Calculated properties

Within PET-OMat-S (machine-learned potential), monoclinic TiPtCoCu (P2_1/m) is found to have a bulk elastic modulus of 183 GPa. Within SevenNet-l3i5 (machine-learned potential), LaNiSiN (P4/nmm) is found to have a bulk elastic modulus of 137 GPa. tetragonal KRbLi2Te2 (P4mm) was studied in HSE, where its bulk elastic modulus equals 19 GPa. orthorhombic CsCuCdSe2 (Cmme) was studied in PET-OMAD-S (machine-learned potential), where its bulk elastic modulus equals 20 GPa. monoclinic ordered Ba0.2Sr0.8O (C2/m) was studied in rigid-ion Morse (force field), where its bulk elastic modulus equals 71 GPa. tetragonal Rh4Pt (I4/m) was studied in PET-OMat-S (machine-learned potential), where its bulk elastic modulus equals 245 GPa. orthorhombic AgCu (Cmmm) was studied in GGA-PBEsol, where its bulk elastic modulus equals 136 GPa. Zr6RuInSi (P-6) was studied in r²SCAN, where its bulk elastic modulus equals 113 GPa. CaSn4Se6 (Cmm2) was studied in GGA-PBEsol, where its bulk elastic modulus equals 51 GPa. tetragonal MnFeGa (I4mm) was studied in r²SCAN (remark: doubtful: it relaxed to a cell whose proportions differ from the given one's by over 8%), where its bulk elastic modulus equals 119 GPa. Within r²SCAN, LiCuAlGaSe4 (I-4) is found to have a bulk elastic modulus of 56 GPa. tetragonal FeCo2Pt (I-4m2) was studied in PET-OMat-S (machine-learned potential), where its bulk elastic modulus equals 144 GPa. Within rVV10, trigonal Y2GeCl2 (P-3m1) is found to have a bulk elastic modulus of 33 GPa. tetragonal Pd7In (I4/mmm) was studied in GGA-PBEsol, where its bulk elastic modulus equals 189 GPa. Within GGA-PBEsol, Sc4PdZnGa2 (R-3m) is found to have a bulk elastic modulus of 95 GPa. Sc3PdSn2 (P4/mmm) was studied in GGA-PBEsol, where its bulk elastic modulus equals 86 GPa.